Simulation summary

Within OFR2, Mg4Sc5Ni in P4/mmm (remark: doubtful: it includes the strain energy of another functional's geometry) is found to have an E_form of -0.1 eV atom⁻¹. Within MS2, Cu4Pb2SSeTe4 in Cm (remark: doubtful: it includes the strain energy of another functional's geometry) is found to have an E_form of -0.1 eV atom⁻¹. Within AM05, Sc2InN (scandium indium nitride) in R-3m (remark: doubtful: it includes the strain energy of another functional's geometry) is found to have an E_form of -1.3 eV atom⁻¹. Within DFT (PBEsol), Al6As3GaSb4 in R3m is found to have an E_form of -0.2 eV atom⁻¹. La2As (lanthanum arsenide) in I4/mmm was studied in DFT (r2SCAN), where its E_form equals -1.2 eV atom⁻¹. Within rev-vdW-DF2, Au5Zn4Ge in P4/mmm (remark: doubtful: it includes the strain energy of another functional's geometry) is found to have an E_form of -0.1 eV atom⁻¹. CuH2NaS2 in Pm was studied in DFT (PBEsol), where its E_form equals -0.4 eV atom⁻¹. the Nb-Cr compound Nb2Cr3 in I4/mmm was studied in DFT (PBEsol), where its E_form equals 0.1 eV atom⁻¹.